Simulation summary

Within HSE, the neutral point defect Va_Ta (11-fold site) in Ta10Ge5Si [F222, #22] (supercell of 32 atoms) is found to have a density of states within about 0.4 eV of the Fermi level of 0.265 states/eV per atom.
Within GGA-PBEsol, the neutral point defect Va_S (site 5 of 6) in a sheet of Sb3AsS6 (supercell of 40 atoms) (remark: doubtful) is found to have an electron affinity of 4.51 eV.
The point defect Hf_Ta (site 3 of 4) in NbTa4N5 [Cm, #8] (on 1 of 12 sublattice sites) was studied in r²SCAN, where its density of states within about 0.4 eV of the Fermi level equals 0.223 states/eV per atom.
The neutral point defect H_i in Bi2Rh3S2 [I213, #199] (supercell of 28 atoms) was studied in r²SCAN, where its largest shift of a host atom equals 0.428 Å.
Au2Ba3Ge4 [C2/m, #12] was studied in GAM, where its density of states within about 0.4 eV of the Fermi level equals 0.541 states/eV per atom.
Within HSE, the point defect Au_Mo in Mo2C [P-31m, #162] (x_Au = 16.7%) is found to have a density of states within about 0.4 eV of the Fermi level of 0.363 states/eV per atom.
A neutral O vacancy in HCuOF [P21/c] (32-atom cell) was studied in GGA-PBEsol, where its net spin moment of the cell equals 0.000 μB and its largest spin moment on one atom equals 0.596 μB.
Within r2SCAN+rVV10, the point defect Sc_Y in In3NiRh2Y3 [P31m, #157] (on 1 of 9 sublattice sites) is found to have a density of states within about 0.4 eV of the Fermi level of 0.608 states/eV per atom.
Within optB88-vdW, the point defect Au_Ru in Ru2B3 [P63/mmc, #194] (on 1 of 16 sublattice sites) is found to have a density of states within about 0.4 eV of the Fermi level of 0.248 states/eV per atom.
HgZn3BeTe5 [P1, #1] was studied in OFR2 (remark: doubtful: it includes the strain energy of another functional's geometry), where its formation energy equals -0.40 eV per atom.
Within DFT-LDA, the point defect Al_Ru in orthorhombic RuB2 (on 1 of 8 sublattice sites) is found to have a density of states within about 0.4 eV of the Fermi level of 0.277 states/eV per atom.
The (001) surface plane of Sc5CN4 [I4/m, #87] (9.0 Å thick) was studied in TM, where its density of states within about 0.2 eV of the Fermi level equals 0.415 states/eV per atom.
The neutral point defect Va_Zr in Zn4TiZr [F-43m, #216] (supercell of 24 atoms) was studied in PBEsol+DMFT, where its largest lasting moment of a d shell in the paramagnet equals 0.931 μB and its largest instantaneous moment of a d shell equals 1.913 μB.
MgGe2I6 [C2/m, #12] was studied in rVV10, where its shear modulus (Hill average) equals 9.58 GPa, its Young's modulus (Hill average) equals 24.66 GPa and its Poisson's ratio (Hill average) equals 0.288.
Within PET-OMat-S (machine-learned potential), Pt3NiAl5 [P3m1] is found to have a lowest optical phonon at the zone centre (negative if imaginary) of 37.19 cm⁻¹.
A sheet of Nb2PtSe6 [C2/m, #12] (number of layers: 1) was studied in r2SCAN+D3(BJ), where its cleavage energy equals 0.45 J/m².
Within DFT-LDA, the point defect Pt_Fe in FeMnCaSi2 [I-4m2, #119] (on 1 of 5 sublattice sites) (remark: doubtful: it includes the strain energy of another functional's geometry) is found to have a substitution energy of -1.31 eV.
Zn3Cu2Ta [P4/mmm, #123] was studied in DFT-LDA, where its density of states within about 0.2 eV of the Fermi level equals 0.355 states/eV per atom.
Within HSE, the neutral point defect B_i in Pd6Ba2GeAs [R-3m, #166] (supercell of 30 atoms) is found to have a density of states within about 0.4 eV of the Fermi level of 0.292 states/eV per atom.
Li substituting for Sn in rutile SnO2 [P42/mnm] (1 in 8) was studied in SCAN+rVV10 (remark: doubtful), where its net spin moment of the cell equals 3 μB and its largest spin moment on one atom equals 0.413 μB.
Al3NiRh2Zr2Hf [Amm2, #38] was studied in vdW-DF3-opt1, where its density of states within about 0.2 eV of the Fermi level equals 0.534 states/eV per atom.
Ba2Ca2SbBiS [I4mm, #107] was studied in HSE, where its calculated smallest direct gap equals 1.063 eV.
A vanadium-on-molybdenum substitution in MoHfN2 [P-6m2, #187] (x_V = 12.5%) was studied in r²SCAN, where its lattice constant a equals 3.148 Å, its lattice constant c equals 10.21 Å, its mean distance from the doped site to its 6 nearest neighbours equals 2.155 Å and its change in volume per atom equals -0.817 %.
Within DFT-LDA, the point defect Hf_Sn in SnSr2O4 [P42/ncm, #138] (on 1 of 4 sublattice sites) (remark: doubtful: it includes the strain energy of another functional's geometry) is found to have a substitution energy of -6.25 eV.